I4mm Pb2ZrTiO6(110) [perovskite (100)] on Fd-3m ZnCr2O4(100) / r²SCAN+rVV10 / shortest distance across 1.91 Å / interface dipole -1.83 eV
PdHg(110) (P4/mmm)/CuGaSe₂(103) (I-42d) interface / r²SCAN+rVV10 / shortest distance across 2.47 Å / interface dipole -0.91 eV